{"compound": "tetragonal BeZn3Te4", "space_group": "I-42m, #121", "method": "r2SCAN+D3(BJ)", "atomic volume [Å^3/atom]": 26.5}
{"compound": "rhombohedral W7Ni6", "space_group": "R-3m, #166", "method": "PET-OMat-S (machine-learned potential)", "atomic volume [Å^3/atom]": 13.4}
{"compound": "ScInSi2O7", "space_group": "Imma", "method": "SevenNet-0 (machine-learned potential)", "atomic volume [Å^3/atom]": 9.7}
{"compound": "monoclinic ordered AgAlSe0.5S1.5", "space_group": "C2, #5", "method": "r2SCAN", "atomic volume [Å^3/atom]": 22.0}
{"compound": "cubic ordered Ca3Sn0.5Si0.5O", "space_group": "Fm-3m, #225", "method": "PBEsol", "atomic volume [Å^3/atom]": 21.1}
{"compound": "Ta4Rh5", "space_group": "I4/mmm", "method": "PBEsol", "atomic volume [Å^3/atom]": 15.3}
{"compound": "tetragonal HfMn4As2", "space_group": "P4_2/mnm, #136", "method": "SevenNet-l3i5 (machine-learned potential)", "atomic volume [Å^3/atom]": 13.7}
{"compound": "Hf4CN", "space_group": "I41md", "method": "PET-MAD-S 1.6 (machine-learned potential)", "atomic volume [Å^3/atom]": 15.7}
{"compound": "orthorhombic FrNa2Bi", "space_group": "Pmmn, #59", "method": "PET-MAD-S 1.6 (machine-learned potential)", "atomic volume [Å^3/atom]": 41.4}
{"compound": "tetragonal Mn2Ni3Cu", "space_group": "P4/mmm, #123", "method": "PBEsol", "atomic volume [Å^3/atom]": 11.4}
{"compound": "tetragonal ordered Mg0.5Hg0.5SiP2", "space_group": "I-4, #82", "method": "HSE06", "atomic volume [Å^3/atom]": 20.9}
{"compound": "Zr2TiAu", "space_group": "P4/mmm", "method": "r2SCAN", "atomic volume [Å^3/atom]": 20.0}